Computed values

formula & system & method & principal component of A(¹⁴N) with the smallest absolute value [MHz] & ¹⁴N HFC principal value A$_{ii}$ (second largest in magnitude) [MHz] & principal ¹⁴N hyperfine coupling constant of largest magnitude [MHz] & core-polarization contribution to the ¹⁴N isotropic hyperfine coupling constant [MHz] \\
\hline
β-Si$_{3}$N$_{4}$ & $\mathrm{B_{Si}}$-$\mathrm{C_{Si}}$ pair, charge 0, spin 1/2, about C1 symmetry, nucleus: N with 3 Si at 1.75 to 1.76 Å, 2.78 Å from the atom with the most spin & HSE06 & 2.27 & 2.28 & 14.1 & -3.75 \\